Computed values

formula & case & functional & remark & result \\
\hline
vitreous Zr2Al2O7 & reaction Zr-O + NH3 → Zr-NH2 + H-O of one molecule with one Zr-O bond, at one 2.03 Å bond picked for a low transition state and for a low product, with the attacked Zr bonded to 7 O, and the leaving O to 1 Al and 2 Zr at angles of 104° and 129° to the bond, in the product & r2SCAN+rVV10 & a learned potential made the glass; other bonds change too; the attacked bond doesn't fully break & net charge on the attacked Zr by Bader partitioning 2.66 e; q_Bader(leaving O) -1.42 e; q_Bader(N of the molecule) -1.56 e; AIM charge on the hydrogen atom being transferred 0.63 e \\
TaCl5 adsorbed on Ge(100)-(2×1), with one OH and one H on each dimer, and every OH on the same side of the row & coverage 0.78 per nm², intact & HSE06-D3//r2SCAN+rVV10 & not checked against measurements; a bond of the surface opens & adsorption energy (negative if bound) -2.12 eV \\